compound  symmetry  method  width of the hyperbolic region [eV]  absorptive part ε2 of the interband dielectric function averaged from 800 to 2500 nm
CuGe  No. 194  DFT (r2SCAN)  0.00  42
Mn4FeRh5  No. 123  DFT (r2SCAN)  0.00  25